Calculated properties

α-VSO<sub>5</sub> [P4/n], ferromagnetic (100) planes stacked antiferromagnetically by r2SCAN+rVV10 (remark: doubtful: it includes the strain energy of another functional's geometry) => energy relative to the ferromagnetic start 3.10 meV per V atom
VBaO<sub>2</sub>S [Pmm2], without spin polarization by PBE+U (remark: doubtful: it includes the strain energy of another functional's geometry) => energy relative to the ferromagnetic start 453.0 meV per V atom
WVO<sub>5</sub> [Pmn2<sub>1</sub>], without spin polarization by DFT-r2SCAN (remark: doubtful: it includes the strain energy of another functional's geometry) => energy relative to the ferromagnetic start 338.6 meV per V atom
V<sub>2</sub>ZrHfS<sub>8</sub> [P2/m], without spin polarization by PBE+D3(BJ) => energy relative to the ferromagnetic start 54.45 meV per V atom
VLiF<sub>4</sub> [I4<sub>1</sub>/a], ferromagnetic (001) planes stacked antiferromagnetically by revPBE (remark: doubtful: it includes the strain energy of another functional's geometry) => energy relative to the ferromagnetic start 22.66 meV per V atom
AlVO<sub>3</sub> [R3c], without spin polarization by DFT-PBEsol (remark: doubtful: it includes the strain energy of another functional's geometry) => energy relative to the ferromagnetic start 511.5 meV per V atom
SnVS<sub>4</sub> [P3m1], without spin polarization by DFT (LDA) => energy relative to the ferromagnetic start 72.20 meV per V atom
VWSe<sub>4</sub> [P2<sub>1</sub>/c], ferromagnetic (001) planes stacked antiferromagnetically by r2SCAN+rVV10 (remark: doubtful: it includes the strain energy of another functional's geometry) => energy relative to the ferromagnetic start 96.94 meV per V atom
VWSe<sub>2</sub>Te<sub>2</sub> [P-6m2], without spin polarization by DFT-PBEsol (remark: doubtful: it includes the strain energy of another functional's geometry) => energy relative to the ferromagnetic start 16.38 meV per V atom
InVTe4 [P-6m2], no spin by r2SCAN+rVV10 (remark: doubtful: it includes the strain energy of another functional's geometry) => energy relative to the ferromagnetic start 357.6 meV per V atom
corundum-type V<sub>2</sub>O<sub>3</sub> [R-3c], ferromagnetic (10-10) planes stacked antiferromagnetically by WC (remark: doubtful: it includes the strain energy of another functional's geometry) => energy relative to the ferromagnetic start 19.99 meV per V atom
VWO<sub>4</sub> [Cmmm], without spin polarization by DFT-r2SCAN (remark: doubtful: it includes the strain energy of another functional's geometry) => energy relative to the ferromagnetic start 539.3 meV per V atom
Hf2VN3 [P21/m], no spin by revTPSS (remark: doubtful: it includes the strain energy of another functional's geometry) => energy relative to the ferromagnetic start 62.71 meV per V atom
V<sub>2</sub>ScYO<sub>6</sub> [P-3m1], without spin polarization by DFT-PBEsol (remark: doubtful: it includes the strain energy of another functional's geometry) => energy relative to the ferromagnetic start 249.1 meV per V atom
VNbO4 [P-421m], no spin by AM05 (remark: doubtful: it includes the strain energy of another functional's geometry) => energy relative to the ferromagnetic start 229.5 meV per V atom
VHfS<sub>4</sub> [P-6m2], without spin polarization by DFT-PBEsol (remark: doubtful: it includes the strain energy of another functional's geometry) => energy relative to the ferromagnetic start 31.35 meV per V atom
VO<sub>2</sub> [I4/m], without spin polarization by DFT-PBE => energy relative to the ferromagnetic start 172.4 meV per V atom
TaVSe<sub>4</sub> [P-6m2], ferromagnetic (0001) planes stacked antiferromagnetically by DFT-PBE (remark: doubtful: it includes the strain energy of another functional's geometry) => energy relative to the ferromagnetic start 5.96 meV per V atom
trirutile VTa<sub>2</sub>O<sub>6</sub>, without spin polarization by r2SCAN0 (remark: doubtful: it includes the strain energy of another functional's geometry) => energy relative to the ferromagnetic start 2494 meV per V atom
A15 V3Ga [Pm-3n], spins alternating (111) planes by WC (remark: doubtful: it includes the strain energy of another functional's geometry) => energy relative to the ferromagnetic start 1.35 meV per V atom
VBiS<sub>4</sub> [P-6m2], without spin polarization by PBE+D3(BJ) => energy relative to the ferromagnetic start 25.40 meV per V atom
VBaSe<sub>3</sub> [P6<sub>3</sub>/mmc], without spin polarization by DFT-PBE (remark: doubtful: it includes the strain energy of another functional's geometry) => energy relative to the ferromagnetic start 135.8 meV per V atom
Mg2VO4 [Fd-3m], no spin by DFT (LDA) => energy relative to the ferromagnetic start 184.4 meV per V atom
V3InO6 [R3], no spin by DFT-PBE => energy relative to the ferromagnetic start 103.2 meV per V atom